Relaxed structures from a DFT study of Mn on Ga's site next to a vacancy of N in GaN (P63mc)

They can include metastable forms and reference structures, such as a clean host or a free molecule. Learned potentials proposed many of the starting structures, and made any amorphous part.

A periodic cell (Ga149MnN149, charge -1, net moment 4 μB), relaxed in DD-r2SCAN (18.4% exact exchange):
299
Lattice="15.8551 0 0 -7.9275 13.7309 0 0 0 15.4707" pbc="T T T"
Ga -3.171 7.324 -0.001
Ga 6.343 7.319 0.001
Ga 9.518 7.317 0.003
Ga -4.779 10.094 0.008
Ga -1.598 10.076 0.001
Ga 4.752 10.065 0.002
Ga 7.922 10.054 0.009
Ga -3.21 12.825 0.002
Ga -0.015 12.818 -0.002
Ga -6.439 12.911 0.049
N 3.148 1.813 1.891
N 6.333 1.826 1.938
N 9.511 1.826 1.943
N 12.691 1.821 1.939
N -1.58 4.568 1.939
N 1.587 4.579 1.933
N 4.756 4.571 1.942
N 7.928 4.571 1.944
N 11.102 4.569 1.944
N -3.169 7.316 1.946
N -0.001 7.322 1.942
N 3.17 7.321 1.944
N 6.34 7.313 1.947
N 9.514 7.314 1.949
N -1.589 10.068 1.947
N 1.582 10.068 1.945
N 4.753 10.061 1.949
N -3.178 12.808 1.947
N -0.005 12.813 1.944
N 3.167 12.811 1.944
N 6.338 12.798 1.949
N 0.023 1.806 1.975
N 7.922 10.049 1.955
N -4.756 10.055 1.953
N -6.343 12.77 2.012
Ga 0.008 3.624 2.546
Ga 3.159 3.644 2.547
Ga 1.575 0.891 2.586
Ga 4.735 0.914 2.553
Ga 7.922 0.914 2.572
Ga 11.107 0.913 2.569
Ga 14.297 0.912 2.554
Ga 12.695 3.65 2.567
Ga 6.339 3.657 2.572
Ga 9.517 3.656 2.574
Ga -1.582 6.393 2.569
Ga 1.583 6.399 2.57
Ga 4.752 6.4 2.575
Ga 7.927 6.401 2.578
Ga 11.102 6.399 2.576
Ga -3.172 9.145 2.579
Ga 6.336 9.144 2.582
Ga 9.512 9.146 2.585
Ga -0.004 9.15 2.575
Ga 3.167 9.151 2.577
Ga -4.757 11.882 2.593
Ga -1.592 11.9 2.577
Ga 1.582 11.9 2.575
Ga 4.755 11.897 2.577
Ga 7.916 11.881 2.594
N 1.596 0.904 4.541
N 4.753 0.914 4.508
N 7.925 0.914 4.519
N 11.097 0.913 4.519
N 14.267 0.906 4.521
N 0.001 3.659 4.514
N 3.171 3.653 4.504
N 6.343 3.659 4.518
N 9.513 3.659 4.521
N 12.685 3.657 4.518
N -1.586 6.405 4.518
N 1.585 6.406 4.518
N 4.755 6.405 4.521
N 7.927 6.404 4.524
N 11.099 6.404 4.524
N -3.171 9.149 4.526
N 6.339 9.148 4.529
N 9.513 9.149 4.532
N -0.002 9.153 4.523
N 3.168 9.152 4.524
N -4.75 11.888 4.54
N -1.587 11.899 4.524
N 1.582 11.898 4.522
N 4.752 11.895 4.526
N 7.92 11.889 4.542
Ga 0.001 1.826 5.138
Ga 6.337 1.827 5.146
Ga 12.689 1.825 5.147
Ga -1.58 4.57 5.145
Ga 1.583 4.57 5.14
Ga 4.752 4.571 5.144
Ga 3.17 1.827 5.154
Ga 9.514 1.828 5.151
Ga 7.928 4.573 5.154
Ga 11.103 4.571 5.152
Ga -3.169 7.318 5.155
Ga -0.001 7.319 5.15
Ga 3.168 7.32 5.152
Ga 6.34 7.318 5.157
Ga 9.514 7.318 5.159
Ga -4.755 10.063 5.166
Ga -1.588 10.068 5.157
Ga 1.583 10.068 5.155
Ga 4.754 10.067 5.157
Ga 7.925 10.063 5.166
Ga -6.342 12.806 5.157
Ga -3.173 12.816 5.156
Ga -0.002 12.814 5.154
Ga 3.17 12.814 5.153
Ga 6.339 12.814 5.159
N 0 1.831 7.092
N 3.175 1.833 7.1
N 6.342 1.83 7.094
N 9.513 1.83 7.098
N 12.684 1.83 7.097
N -1.586 4.578 7.094
N 1.587 4.578 7.09
N 4.758 4.578 7.091
N 7.929 4.577 7.099
N 11.099 4.577 7.098
N -3.172 7.324 7.102
N -0.001 7.325 7.097
N 3.171 7.325 7.098
N 6.343 7.323 7.102
N 9.514 7.323 7.105
N -4.757 10.07 7.112
N -1.588 10.07 7.104
N 1.584 10.07 7.101
N 4.756 10.069 7.103
N 7.928 10.068 7.112
N -6.342 12.813 7.105
N -3.173 12.817 7.104
N -0.002 12.816 7.101
N 3.169 12.815 7.1
N 6.342 12.813 7.107
Ga 1.584 0.917 7.727
Ga 4.757 0.917 7.733
Ga 7.927 0.917 7.732
Ga 11.1 0.916 7.732
Ga 14.272 0.917 7.731
Ga 0.001 3.66 7.725
Ga 3.171 3.665 7.725
Ga 6.341 3.662 7.728
Ga 9.515 3.661 7.733
Ga 12.686 3.661 7.729
Ga -1.586 6.407 7.732
Ga 1.584 6.408 7.728
Ga 4.756 6.408 7.73
Ga 7.928 6.407 7.736
Ga 11.1 6.406 7.736
Ga -3.173 9.154 7.741
Ga -0.002 9.154 7.735
Ga 3.17 9.155 7.734
Ga 6.341 9.155 7.739
Ga 9.513 9.154 7.743
Ga -4.761 11.904 7.745
Ga -1.588 11.902 7.737
Ga 1.584 11.901 7.735
Ga 4.756 11.901 7.736
Ga 7.93 11.903 7.744
N 1.588 0.926 9.671
N 4.76 0.918 9.675
N 7.928 0.918 9.677
N 11.099 0.917 9.676
N 14.272 0.918 9.675
N 0.001 3.667 9.669
N 3.174 3.673 9.666
N 6.344 3.665 9.673
N 9.515 3.663 9.678
N 12.685 3.664 9.673
N -1.587 6.413 9.676
N 1.585 6.415 9.672
N 4.759 6.415 9.674
N 7.929 6.411 9.68
N 11.099 6.41 9.681
N -3.176 9.161 9.687
N -0.003 9.158 9.68
N 3.17 9.158 9.679
N 6.344 9.16 9.683
N 9.514 9.158 9.687
N -4.766 11.912 9.693
N -1.589 11.904 9.682
N 1.583 11.903 9.68
N 4.755 11.902 9.679
N 7.937 11.91 9.691
Ga 0.004 1.837 10.315
Ga 3.173 1.842 10.298
Ga 6.343 1.835 10.311
Ga 9.516 1.832 10.314
Ga 12.688 1.833 10.311
Ga -1.584 4.579 10.311
Ga 1.585 4.583 10.305
Ga 4.759 4.584 10.307
Ga 7.93 4.579 10.312
Ga 11.102 4.578 10.314
Ga -3.171 7.328 10.318
Ga -0.002 7.326 10.313
Ga 3.17 7.326 10.311
Ga 6.344 7.329 10.314
Ga 9.515 7.327 10.318
Ga -4.761 10.082 10.327
Ga -1.588 10.074 10.318
Ga 1.584 10.072 10.315
Ga 4.756 10.073 10.316
Ga 7.93 10.079 10.321
Ga -6.344 12.845 10.345
Ga -3.176 12.82 10.32
Ga -0.003 12.819 10.315
Ga 3.171 12.818 10.316
Ga 6.343 12.819 10.316
N 12.684 1.834 12.249
N 3.196 1.86 12.23
N -1.589 4.586 12.248
N 1.591 4.59 12.24
N 4.769 4.593 12.248
N 6.34 12.812 12.25
N -0.002 1.845 12.252
N 6.347 1.837 12.255
N 9.515 1.832 12.258
N 7.933 4.581 12.256
N 11.101 4.579 12.257
N -3.174 7.334 12.261
N -0.003 7.33 12.256
N 3.173 7.33 12.254
N 6.348 7.332 12.257
N 9.515 7.329 12.262
N -4.765 10.092 12.272
N -1.591 10.076 12.262
N 1.582 10.073 12.259
N 4.756 10.071 12.259
N 7.932 10.082 12.262
N -3.18 12.822 12.264
N -0.006 12.819 12.26
N 3.169 12.817 12.259
N -6.347 12.88 12.303
Ga 4.756 0.926 12.882
Ga 7.928 0.92 12.893
Ga 11.106 0.919 12.897
Ga 14.271 0.913 12.902
Ga 0.003 3.675 12.908
Ga 3.177 3.686 12.88
Ga 6.344 3.668 12.889
Ga 9.518 3.663 12.892
Ga 12.692 3.66 12.892
Ga -1.588 6.409 12.897
Ga 1.585 6.413 12.891
Ga 4.76 6.418 12.891
Ga 7.93 6.412 12.894
Ga 11.101 6.409 12.895
Ga -3.181 9.166 12.899
Ga -0.005 9.158 12.894
Ga 3.17 9.158 12.894
Ga 6.345 9.163 12.896
Ga 9.511 9.162 12.901
Ga -4.779 11.929 12.924
Ga -1.596 11.908 12.897
Ga 1.583 11.905 12.894
Ga 4.759 11.904 12.898
Ga 7.928 11.918 12.911
Ga 1.61 1.009 12.979
N 4.717 0.925 14.826
N 7.912 0.92 14.838
N 11.098 0.917 14.839
N 14.26 0.87 14.812
N 0.025 3.686 14.814
N 3.187 3.698 14.819
N 6.345 3.664 14.832
N 9.517 3.66 14.836
N 12.693 3.654 14.832
N -1.591 6.407 14.839
N 1.589 6.428 14.832
N 4.759 6.414 14.835
N 7.93 6.404 14.838
N 11.1 6.402 14.839
N 6.334 9.142 14.839
N 9.51 9.145 14.844
N -3.188 9.166 14.843
N -0.011 9.161 14.838
N 3.164 9.156 14.837
N -1.609 11.91 14.841
N 1.572 11.904 14.838
N 4.739 11.884 14.839
N 7.9 11.856 14.842
N -4.813 11.936 14.865
Mn 0.276 1.635 15.364
Ga 3.07 1.831 15.375
Ga 6.315 1.834 15.464
Ga 9.514 1.828 15.468
Ga 12.731 1.814 15.459
Ga -1.55 4.543 15.459
Ga 1.575 4.58 15.451
Ga 4.761 4.582 15.468
Ga 7.933 4.572 15.469
Ga 11.114 4.566 15.468
Ga -0.005 7.322 15.465
Ga 3.17 7.326 15.468
Ga 1.579 10.071 15.469
Ga 3.168 12.816 15.467
Ga 6.337 12.812 15.467

A periodic cell (Ga149MnN149, charge +1, net moment 4 μB), relaxed in r2SCAN:
299
Lattice="15.919 0 0 -7.9595 13.7863 0 0 0 15.5531" pbc="T T T"
Ga -0.012 1.818 0.015
Ga 3.194 1.818 0.015
Ga 6.373 1.836 0.003
Ga 9.551 1.837 0.001
Ga 12.728 1.836 0.003
Ga -1.632 4.601 0.013
Ga 4.814 4.601 0.013
Ga 7.968 4.597 0.003
Ga 11.133 4.597 0.003
Ga -3.185 7.362 0.001
Ga 6.368 7.362 0.001
Ga 9.551 7.356 0
Ga -4.778 10.112 0
Ga -1.595 10.107 0.001
Ga 1.591 10.117 -0.001
Ga 4.777 10.107 0.001
Ga 7.96 10.112 0
Ga -6.368 12.865 0.003
Ga -3.181 12.86 0.002
Ga 0 12.867 0
Ga 3.182 12.867 0
Ga 6.363 12.86 0.002
N 1.591 4.569 1.875
N 0.011 7.338 1.922
N 3.171 7.338 1.922
N 1.591 10.107 1.947
N -0.004 1.825 1.959
N 3.187 1.825 1.959
N 6.368 1.836 1.955
N 9.551 1.837 1.953
N 12.733 1.836 1.955
N -1.602 4.592 1.957
N 4.784 4.592 1.957
N 7.961 4.595 1.955
N 11.141 4.595 1.955
N -3.181 7.351 1.95
N 6.364 7.351 1.95
N 9.551 7.352 1.952
N -4.775 10.108 1.953
N -1.589 10.102 1.95
N 4.771 10.102 1.951
N 7.958 10.108 1.953
N -6.368 12.864 1.955
N -3.182 12.861 1.954
N 0 12.864 1.952
N 3.182 12.864 1.952
N 6.364 12.861 1.954
Ga 1.591 0.91 2.601
Ga 4.783 0.909 2.599
Ga 7.961 0.916 2.594
Ga 11.14 0.916 2.594
Ga 14.318 0.909 2.599
Ga -0.02 3.659 2.579
Ga 3.202 3.659 2.579
Ga 6.378 3.67 2.6
Ga 9.551 3.674 2.596
Ga 12.724 3.67 2.6
Ga -1.596 6.429 2.587
Ga 1.591 6.425 2.571
Ga 4.778 6.429 2.587
Ga 7.96 6.433 2.593
Ga 11.141 6.433 2.593
Ga -3.185 9.19 2.594
Ga 0.003 9.189 2.584
Ga 3.179 9.189 2.584
Ga 6.368 9.19 2.594
Ga 9.551 9.19 2.593
Ga -4.776 11.945 2.595
Ga -1.59 11.943 2.594
Ga 1.591 11.948 2.593
Ga 4.772 11.943 2.594
Ga 7.958 11.945 2.595
N 4.776 0.917 4.549
N 7.959 0.917 4.546
N 11.142 0.917 4.546
N 14.326 0.917 4.549
N 0.004 3.676 4.53
N 3.179 3.676 4.53
N 6.366 3.674 4.55
N 9.551 3.675 4.547
N 12.735 3.674 4.55
N -1.589 6.432 4.538
N 1.591 6.418 4.52
N 4.772 6.432 4.538
N 7.958 6.433 4.545
N 11.144 6.433 4.545
N -3.184 9.189 4.545
N 0.001 9.181 4.535
N 3.181 9.181 4.535
N 6.366 9.189 4.545
N 9.551 9.19 4.545
N -4.776 11.947 4.547
N -1.591 11.944 4.545
N 1.591 11.943 4.544
N 4.774 11.944 4.545
N 7.959 11.947 4.547
N 1.591 0.917 4.55
Ga -0.001 1.835 5.186
Ga 3.184 1.835 5.186
Ga 6.369 1.835 5.189
Ga 9.551 1.836 5.186
Ga 12.733 1.835 5.189
Ga -1.592 4.594 5.182
Ga 1.591 4.588 5.186
Ga 4.774 4.594 5.182
Ga 7.96 4.595 5.187
Ga 11.142 4.595 5.187
Ga 0.001 7.346 5.179
Ga 3.182 7.346 5.179
Ga -3.184 7.352 5.183
Ga 6.367 7.352 5.183
Ga 9.551 7.353 5.184
Ga -4.777 10.109 5.185
Ga -1.591 10.106 5.182
Ga 1.591 10.106 5.18
Ga 4.774 10.106 5.182
Ga 7.959 10.109 5.185
Ga -6.368 12.864 5.189
Ga -3.184 12.863 5.187
Ga 0 12.865 5.185
Ga 3.183 12.865 5.185
Ga 6.366 12.863 5.187
N 0 1.843 7.141
N 3.182 1.843 7.141
N 6.366 1.838 7.141
N 9.551 1.838 7.138
N 12.735 1.838 7.141
N -1.588 4.595 7.138
N 1.591 4.595 7.138
N 4.771 4.595 7.138
N 7.958 4.596 7.139
N 11.143 4.596 7.139
N 0.003 7.349 7.134
N 3.179 7.349 7.134
N -3.182 7.351 7.137
N 6.364 7.351 7.137
N 9.551 7.353 7.137
N -4.776 10.11 7.138
N -1.59 10.108 7.136
N 1.591 10.107 7.134
N 4.773 10.108 7.136
N 7.958 10.11 7.138
N -6.368 12.87 7.141
N -3.185 12.868 7.14
N -0.001 12.867 7.137
N 3.183 12.867 7.137
N 6.367 12.868 7.14
Ga 1.591 0.921 7.78
Ga 4.775 0.92 7.779
Ga 7.959 0.919 7.777
Ga 11.142 0.919 7.777
Ga 14.327 0.92 7.779
Ga 0.001 3.678 7.785
Ga 3.182 3.678 7.785
Ga 6.367 3.676 7.776
Ga 9.551 3.676 7.776
Ga 12.734 3.676 7.776
Ga -1.592 6.434 7.776
Ga 1.591 6.432 7.779
Ga 4.774 6.434 7.776
Ga 7.959 6.434 7.775
Ga 11.142 6.434 7.775
Ga -3.185 9.191 7.774
Ga 0 9.19 7.774
Ga 3.183 9.19 7.774
Ga 6.367 9.191 7.774
Ga 9.551 9.191 7.776
Ga -4.776 11.948 7.778
Ga -1.592 11.948 7.775
Ga 1.591 11.948 7.773
Ga 4.774 11.948 7.775
Ga 7.959 11.948 7.778
N 1.591 0.925 9.738
N 4.772 0.924 9.734
N 7.958 0.921 9.73
N 11.143 0.921 9.73
N 14.33 0.924 9.734
N 0.006 3.685 9.749
N 3.177 3.685 9.749
N 6.365 3.679 9.731
N 9.551 3.678 9.729
N 12.736 3.679 9.731
N -1.59 6.436 9.735
N 1.591 6.435 9.74
N 4.772 6.436 9.735
N 7.958 6.436 9.729
N 11.143 6.436 9.729
N -3.185 9.193 9.728
N 0 9.19 9.731
N 3.183 9.19 9.731
N 6.367 9.193 9.728
N 9.551 9.193 9.729
N 1.591 11.95 9.727
N -4.777 11.951 9.731
N -1.593 11.95 9.729
N 4.776 11.95 9.729
N 7.96 11.951 9.731
Ga -0.001 1.841 10.376
Ga 3.183 1.841 10.376
Ga 6.368 1.84 10.368
Ga 9.551 1.84 10.368
Ga 12.734 1.84 10.368
Ga -1.597 4.598 10.37
Ga 1.591 4.607 10.388
Ga 4.779 4.598 10.37
Ga 7.96 4.598 10.366
Ga 11.141 4.598 10.366
Ga -3.187 7.357 10.365
Ga 0 7.356 10.366
Ga 3.183 7.356 10.366
Ga 6.37 7.357 10.365
Ga 9.551 7.355 10.367
Ga -4.778 10.113 10.367
Ga -1.595 10.113 10.364
Ga 1.591 10.115 10.363
Ga 4.778 10.113 10.364
Ga 7.96 10.113 10.367
Ga -6.368 12.869 10.37
Ga -3.185 12.869 10.368
Ga -0.001 12.869 10.366
Ga 3.183 12.869 10.366
Ga 6.368 12.869 10.368
N 6.367 1.841 12.323
N 9.551 1.84 12.322
N 12.734 1.841 12.323
N 0 1.851 12.338
N 3.182 1.851 12.338
N -1.597 4.6 12.329
N 4.779 4.6 12.329
N 7.96 4.599 12.32
N 11.141 4.599 12.32
N -3.185 7.357 12.321
N 0.002 7.358 12.338
N 3.181 7.358 12.338
N 6.367 7.357 12.321
N 9.551 7.356 12.321
N -4.777 10.114 12.321
N -1.594 10.113 12.319
N 1.591 10.115 12.318
N 4.777 10.113 12.319
N 7.959 10.114 12.321
N -6.368 12.875 12.325
N -3.186 12.871 12.322
N -0.001 12.87 12.32
N 3.184 12.87 12.32
N 6.368 12.871 12.322
N 1.591 4.621 12.392
Ga 1.591 0.922 12.969
Ga 4.78 0.92 12.963
Ga 7.96 0.921 12.96
Ga 11.141 0.921 12.96
Ga 14.322 0.92 12.963
Ga -0.022 3.681 12.971
Ga 3.204 3.681 12.971
Ga 6.377 3.676 12.961
Ga 9.551 3.678 12.959
Ga 12.724 3.676 12.961
Ga -1.602 6.437 12.956
Ga 4.784 6.437 12.956
Ga 7.961 6.436 12.958
Ga 11.141 6.436 12.958
Ga 1.591 6.473 12.988
Ga -3.187 9.196 12.958
Ga -0.003 9.209 12.954
Ga 3.185 9.209 12.954
Ga 6.37 9.196 12.958
Ga 9.551 9.194 12.959
Ga -4.777 11.951 12.961
Ga -1.593 11.953 12.958
Ga 1.591 11.956 12.957
Ga 4.775 11.953 12.958
Ga 7.959 11.951 12.961
N 1.591 0.927 14.922
N 4.781 0.915 14.916
N 7.96 0.917 14.914
N 11.141 0.917 14.914
N 14.32 0.915 14.916
N 6.383 3.676 14.914
N 9.551 3.676 14.912
N 12.718 3.676 14.914
N -1.576 6.433 14.91
N 4.758 6.433 14.91
N 7.954 6.435 14.914
N 11.148 6.435 14.914
N -3.183 9.192 14.911
N 0.008 9.182 14.907
N 3.174 9.182 14.907
N 6.365 9.192 14.911
N 9.551 9.192 14.913
N -1.588 11.942 14.913
N 1.591 11.947 14.911
N 4.77 11.942 14.913
N -4.776 11.95 14.915
N 7.958 11.95 14.915
N -0.046 3.68 14.95
N 3.229 3.68 14.95
Mn 1.591 4.531 15.505
Ga 0.023 7.346 15.525
Ga 3.16 7.346 15.525

A periodic cell (Ga149MnN149, net moment 5 μB), relaxed in r2SCAN:
299
Lattice="15.919 0 0 -7.9595 13.7863 0 0 0 15.5531" pbc="T T T"
Ga 9.551 1.838 0
Ga -1.591 4.581 -0.001
Ga 4.773 4.581 -0.001
Ga 7.961 4.594 0.002
Ga 11.14 4.594 0.002
Ga -3.18 7.354 0.003
Ga 6.362 7.354 0.003
Ga 9.551 7.354 0.001
Ga -4.777 10.112 0.001
Ga -1.592 10.102 0.004
Ga 1.591 10.11 0.005
Ga 4.774 10.102 0.004
Ga 7.959 10.112 0.001
Ga -6.368 12.875 -0.001
Ga -3.185 12.868 0
Ga -0.001 12.866 0.001
Ga 3.183 12.866 0.001
Ga 6.367 12.868 0
N 0.009 7.352 1.946
N 3.173 7.352 1.946
N 0 1.843 1.951
N 3.183 1.843 1.951
N 6.367 1.838 1.952
N 9.551 1.838 1.953
N 12.734 1.838 1.952
N -1.596 4.595 1.953
N 1.591 4.617 1.981
N 4.779 4.595 1.953
N 7.96 4.596 1.955
N 11.142 4.596 1.955
N -3.182 7.353 1.954
N 6.364 7.353 1.954
N 9.551 7.353 1.954
N -4.776 10.11 1.954
N -1.591 10.108 1.954
N 1.591 10.112 1.954
N 4.773 10.108 1.954
N 7.958 10.11 1.954
N -6.368 12.869 1.953
N -3.184 12.867 1.953
N -0.001 12.867 1.954
N 3.183 12.867 1.954
N 6.366 12.867 1.953
Ga 1.591 0.926 2.587
Ga 4.771 0.924 2.588
Ga 7.958 0.92 2.592
Ga 11.144 0.92 2.592
Ga 14.331 0.924 2.588
Ga 0.013 3.688 2.581
Ga 3.17 3.688 2.581
Ga 6.366 3.676 2.592
Ga 9.551 3.676 2.593
Ga 12.736 3.676 2.592
Ga -1.591 6.428 2.588
Ga 1.591 6.425 2.617
Ga 4.774 6.428 2.588
Ga 7.959 6.433 2.592
Ga 11.143 6.433 2.592
Ga -3.185 9.191 2.594
Ga 0.001 9.193 2.592
Ga 3.181 9.193 2.592
Ga 6.367 9.191 2.594
Ga 9.551 9.192 2.593
Ga -1.593 11.95 2.592
Ga 4.776 11.95 2.592
Ga -4.777 11.95 2.591
Ga 1.591 11.951 2.594
Ga 7.96 11.95 2.591
N 1.591 0.92 4.544
N 4.775 0.919 4.544
N 7.959 0.919 4.545
N 11.143 0.919 4.545
N 14.326 0.919 4.544
N -0.003 3.677 4.547
N 3.185 3.677 4.547
N 6.367 3.677 4.546
N 9.551 3.676 4.546
N 12.734 3.677 4.546
N -1.59 6.435 4.543
N 4.772 6.435 4.543
N 7.958 6.434 4.546
N 11.143 6.434 4.546
N -3.184 9.191 4.547
N -0.001 9.19 4.545
N 3.183 9.19 4.545
N 6.367 9.191 4.547
N 9.551 9.191 4.546
N -4.776 11.948 4.545
N -1.592 11.948 4.546
N 1.591 11.947 4.547
N 4.775 11.948 4.546
N 7.959 11.948 4.545
N 1.591 6.443 4.566
Ga -0.001 1.84 5.181
Ga 3.183 1.84 5.181
Ga 6.366 1.838 5.183
Ga 9.551 1.838 5.184
Ga 12.736 1.838 5.183
Ga -1.591 4.594 5.183
Ga 1.591 4.593 5.18
Ga 4.773 4.594 5.183
Ga 7.959 4.595 5.184
Ga 11.143 4.595 5.184
Ga -3.183 7.352 5.184
Ga -0.003 7.355 5.192
Ga 3.185 7.355 5.192
Ga 6.366 7.352 5.184
Ga 9.551 7.353 5.184
Ga -4.777 10.111 5.185
Ga -1.593 10.111 5.185
Ga 1.591 10.11 5.186
Ga 4.775 10.111 5.185
Ga 7.959 10.111 5.185
Ga -6.368 12.869 5.182
Ga -3.185 12.868 5.183
Ga -0.001 12.868 5.185
Ga 3.184 12.868 5.185
Ga 6.367 12.868 5.183
N -0.001 1.838 7.137
N 3.183 1.838 7.137
N 6.367 1.838 7.136
N 9.551 1.838 7.138
N 12.734 1.838 7.136
N -1.593 4.597 7.139
N 1.591 4.596 7.138
N 4.775 4.597 7.139
N 7.959 4.596 7.138
N 11.142 4.596 7.138
N -3.184 7.352 7.138
N -0.002 7.354 7.145
N 3.185 7.354 7.145
N 6.366 7.352 7.138
N 9.551 7.353 7.138
N -4.776 10.11 7.138
N -1.591 10.109 7.139
N 1.591 10.108 7.141
N 4.774 10.109 7.139
N 7.959 10.11 7.138
N -6.368 12.866 7.136
N -3.184 12.867 7.137
N -0.001 12.867 7.138
N 3.183 12.867 7.138
N 6.367 12.867 7.137
Ga 1.591 0.919 7.774
Ga 4.775 0.919 7.775
Ga 7.959 0.919 7.776
Ga 11.143 0.919 7.776
Ga 14.327 0.919 7.775
Ga 0 3.676 7.775
Ga 3.182 3.676 7.775
Ga 6.367 3.676 7.775
Ga 9.551 3.676 7.776
Ga 12.734 3.676 7.775
Ga -1.593 6.433 7.779
Ga 1.591 6.432 7.775
Ga 4.776 6.433 7.779
Ga 7.959 6.433 7.776
Ga 11.143 6.433 7.776
Ga -3.185 9.191 7.777
Ga -0.001 9.191 7.781
Ga 3.184 9.191 7.781
Ga 6.367 9.191 7.777
Ga 9.551 9.191 7.777
Ga -4.777 11.949 7.776
Ga -1.593 11.948 7.777
Ga 1.591 11.949 7.777
Ga 4.776 11.948 7.777
Ga 7.959 11.949 7.776
N 1.591 0.918 9.726
N 4.776 0.918 9.728
N 7.959 0.918 9.73
N 11.143 0.918 9.73
N 14.326 0.918 9.728
N 0.001 3.677 9.731
N 3.182 3.677 9.731
N 6.368 3.675 9.728
N 9.551 3.676 9.729
N 12.734 3.675 9.728
N -1.591 6.435 9.735
N 1.591 6.432 9.733
N 4.773 6.435 9.735
N 7.958 6.434 9.73
N 11.143 6.434 9.73
N -3.184 9.19 9.731
N 0 9.188 9.738
N 3.182 9.188 9.737
N 6.367 9.19 9.731
N 9.551 9.19 9.731
N -4.776 11.948 9.73
N -1.592 11.946 9.731
N 1.591 11.947 9.731
N 4.775 11.946 9.731
N 7.959 11.948 9.73
Ga 0 1.836 10.366
Ga 3.183 1.836 10.366
Ga 6.366 1.837 10.369
Ga 9.551 1.838 10.369
Ga 12.735 1.837 10.369
Ga -1.594 4.593 10.367
Ga 1.591 4.595 10.37
Ga 4.777 4.593 10.367
Ga 7.959 4.594 10.368
Ga 11.143 4.594 10.368
Ga 0.003 7.349 10.369
Ga 3.18 7.349 10.369
Ga -3.185 7.353 10.37
Ga 6.368 7.353 10.37
Ga 9.551 7.352 10.369
Ga -4.777 10.11 10.369
Ga -1.594 10.11 10.37
Ga 1.591 10.111 10.371
Ga 4.776 10.11 10.37
Ga 7.959 10.11 10.369
Ga -6.368 12.868 10.369
Ga -3.185 12.867 10.369
Ga -0.001 12.867 10.369
Ga 3.184 12.867 10.369
Ga 6.367 12.867 10.369
N 0 1.834 12.315
N 3.183 1.834 12.315
N 6.366 1.837 12.322
N 9.551 1.837 12.322
N 12.735 1.837 12.322
N -1.597 4.596 12.315
N 1.591 4.597 12.337
N 4.78 4.596 12.315
N 7.96 4.595 12.321
N 11.142 4.595 12.321
N 0.007 7.347 12.339
N 3.175 7.347 12.339
N -3.182 7.352 12.324
N 6.365 7.352 12.324
N 9.551 7.352 12.323
N -4.776 10.109 12.323
N -1.59 10.106 12.325
N 1.591 10.109 12.325
N 4.773 10.106 12.325
N 7.958 10.109 12.323
N -6.368 12.866 12.322
N -3.183 12.865 12.323
N -0.001 12.866 12.323
N 3.183 12.866 12.323
N 6.366 12.865 12.323
Ga 1.591 0.92 12.962
Ga 4.773 0.919 12.964
Ga 7.958 0.919 12.962
Ga 11.143 0.919 12.962
Ga 14.328 0.919 12.964
Ga -0.013 3.667 12.972
Ga 3.196 3.667 12.972
Ga 6.369 3.675 12.962
Ga 9.551 3.676 12.961
Ga 12.733 3.675 12.962
Ga -1.596 6.425 12.96
Ga 1.591 6.427 12.977
Ga 4.779 6.425 12.96
Ga 7.959 6.432 12.961
Ga 11.143 6.432 12.961
Ga -3.185 9.19 12.962
Ga 0.001 9.193 12.962
Ga 3.181 9.193 12.962
Ga 6.368 9.19 12.962
Ga 9.551 9.191 12.961
Ga -4.777 11.949 12.962
Ga -1.593 11.947 12.962
Ga 4.775 11.947 12.962
Ga 7.959 11.949 12.962
Ga 1.591 11.95 12.962
N 1.591 0.924 14.912
N 4.774 0.916 14.916
N 7.959 0.916 14.914
N 11.142 0.916 14.914
N 14.327 0.916 14.916
N -0.031 3.677 14.896
N 3.214 3.677 14.896
N 6.379 3.677 14.914
N 9.551 3.676 14.914
N 12.723 3.677 14.914
N -1.577 6.431 14.913
N 4.76 6.431 14.913
N 7.954 6.434 14.915
N 11.147 6.434 14.915
N -3.183 9.189 14.915
N 0.011 9.17 14.916
N 3.172 9.17 14.916
N 6.365 9.189 14.915
N 9.551 9.191 14.915
N -4.777 11.948 14.915
N -1.589 11.939 14.916
N 1.591 11.943 14.915
N 4.771 11.939 14.916
N 7.959 11.948 14.915
Ga 0.006 1.863 15.548
Ga 3.177 1.863 15.548
Mn 1.591 4.783 15.488
Ga 0.029 7.328 15.547
Ga 3.153 7.328 15.547
Ga 6.365 1.838 15.551
Ga 12.737 1.838 15.551
